{"formula": "a Si vacancy near the interface of HfO2 on Si(001)", "case": "1.6 Å into the Si from interface 2, the lower (001) face of Si against HfO2, at a site bonded to 4 Si", "xc": "r2SCAN meta-GGA", "remark": "one site in one model; one charge is only metastable; includes a wider rearrangement of the stack; a charge may be bound only by the small cell; the same calculation in HSE06 missed its lab check", "transition level above valence band of Si (-1/-2) [eV]": 0.79}
{"formula": "interstitial oxygen near the interfaces of a HfO2/SiO2 bilayer dielectric on Si(110)", "case": "4.1 Å into the amorphous HfO2 from interface 3, the second interface of SiO2 with HfO2, bonded to 2 Hf + 1 O at charge 0, bonded to 3 Hf at charge -2", "xc": "HISS", "remark": "one site in one model; one charge is only metastable; the defect moves or rebonds away from this site; its depth differs with its charge; the same calculation in HSE06 missed its lab check", "transition level above valence band of Si (0/-2) [eV]": -1.36}